When the second intermediate in the aqueous cleavage of the Si-Si bond of SiF3-SiF3 (a cluster model of silicon) by water (3 further explicit waters, in pure water, associative path; at this point: adduct) is calculated with ωB97M-V/SMD//B3LYP-D4, the Si(central)–Si(leaving) Wiberg index is 0.80, the intrinsic atomic orbital partial charge on the central silicon atom is 1.64 e, the net atomic charge of the leaving Si from IAO population analysis is 1.55 e and the Wiberg index of the Si–O bond just formed is 0.68.